DFT results

monoclinic O5 Ti1 Y2 (#15) / r2SCAN+rVV10 / density: 4.93 g/cm^3 / E_coh per atom: 7.18 eV/atom
hexagonal B32 Si5 Ti20 (#189) / r²SCAN / density: 4.43 g/cm^3 / energy relative to competing phases: 49 meV/atom / E_coh per atom: 6.53 eV/atom / total DOS at the Fermi energy: 0.20 per eV per atom
wolframite-type magnesium molybdate / r²SCAN / density: 4.69 g/cm^3 / energy relative to competing phases: 6 meV/atom / E_coh per atom: 5.60 eV/atom
hexagonal palladium dioxide (#186) / r²SCAN / density: 6.47 g/cm^3 / energy relative to competing phases: 16 meV/atom / E_coh per atom: 3.69 eV/atom [experiment: PdO2 (rutile, P42/mnm): density 7.44 g/cm³ (powder, pycnometric)]
orthorhombic Bi2 O13 V4 (#36) / r2SCAN+rVV10 / density: 6.09 g/cm^3 / energy relative to competing phases: 84 meV/atom / E_coh per atom: 5.44 eV/atom
monoclinic Sb1 Te6 Y3 (#12) / r2SCAN+rVV10 / density: 5.53 g/cm^3 / energy relative to competing phases: 71 meV/atom / E_coh per atom: 4.31 eV/atom
tetragonal Ag1 F4 Rb1 (#140) / r2SCAN+rVV10 / density: 4.26 g/cm^3 / energy relative to competing phases: 14 meV/atom / E_coh per atom: 3.17 eV/atom
Cu2HgSnTe4 (I-42m) / r2SCAN+rVV10 / density: 6.68 g/cm^3 / energy relative to competing phases: 2 meV/atom / E_coh per atom: 2.98 eV/atom / total DOS at the Fermi energy: 0.03 per eV per atom [experiment: density 6.66 g/cm³ (tetragonal, directly measured density)]
trigonal Al4 C4 Zr1 (#164) / r²SCAN / density: 3.86 g/cm^3 / E_coh per atom: 6.00 eV/atom / total DOS at the Fermi energy: 0.078 per eV per atom
monoclinic Mg1 Rh1 Sn2 (#12) / r²SCAN / density: 6.93 g/cm^3 / energy relative to competing phases: -31 meV/atom / E_coh per atom: 3.85 eV/atom / total DOS at the Fermi energy: 0.29 per eV per atom
monoclinic ordered Rb0.25Na0.25Li1.5Si2O5 (#10) / r2SCAN+rVV10 / density: 2.53 g/cm^3 / energy relative to competing phases: 29 meV/atom / E_coh per atom: 5.79 eV/atom
orthorhombic As1 Hf1 Ir1 (#62) / r²SCAN / density: 15.11 g/cm^3 / energy relative to competing phases: 131 meV/atom / E_coh per atom: 6.32 eV/atom / total DOS at the Fermi energy: 0.13 per eV per atom
orthorhombic Ba2 Ni1 O5 Zn1 (#26) / r2SCAN+U / density: 6.03 g/cm^3 / energy relative to competing phases: 67 meV/atom
tetragonal Al8 Mo63 Rh9 (#123) / r²SCAN / density: 9.79 g/cm^3 / energy relative to competing phases: 56 meV/atom / E_coh per atom: 5.59 eV/atom / total DOS at the Fermi energy: 0.54 per eV per atom
Ni9Al4Si12 (F-43m) / r²SCAN / density: 5.01 g/cm^3 / energy relative to competing phases: 40 meV/atom / E_coh per atom: 4.94 eV/atom / total DOS at the Fermi energy: 0.20 per eV per atom
Ba2Bi2O7 (Imma) / r2SCAN+rVV10 / density: 7.48 g/cm^3 / energy relative to competing phases: -11 meV/atom / E_coh per atom: 4.58 eV/atom
2H-NbS2 (P63/mmc) / r²SCAN / density: 4.24 g/cm^3 / E_coh per atom: 5.31 eV/atom [experiment: density 4.41 g/cm³ (hexagonal); NbS2 (phase not stated): cohesive energy 5.68 eV per atom]
tetragonal Ge1 Os1 Sm1 (#139) / r²SCAN / density: 11.05 g/cm^3 / energy relative to competing phases: 15 meV/atom / total DOS at the Fermi energy: 0.25 per eV per atom
Rb2Ga7Te (R-3m) / r2SCAN+rVV10 / density: 4.53 g/cm^3 / energy relative to competing phases: 18 meV/atom / E_coh per atom: 2.89 eV/atom / total DOS at the Fermi energy: 0.20 per eV per atom
cubic Ba1 Ga1 O6 Sr1 Ta1 (#216) / r²SCAN / density: 7.47 g/cm^3 / energy relative to competing phases: 8 meV/atom / E_coh per atom: 6.19 eV/atom
tetragonal Ag2 Ge1 Ra1 Se4 (#121) / r²SCAN / density: 6.21 g/cm^3 / energy relative to competing phases: 7 meV/atom / E_coh per atom: 3.47 eV/atom
hexagonal Al2 C1 Li1 V2 (#194) / r2SCAN+rVV10 / density: 3.61 g/cm^3 / energy relative to competing phases: 99 meV/atom / E_coh per atom: 4.81 eV/atom / total DOS at the Fermi energy: 0.57 per eV per atom
tetragonal B1 O4 V1 (#82) / r2SCAN+U / density: 2.50 g/cm^3 / energy relative to competing phases: 17 meV/atom
NaCaSnON (R3m) / r2SCAN+rVV10 / density: 4.37 g/cm^3 / energy relative to competing phases: 59 meV/atom / E_coh per atom: 4.28 eV/atom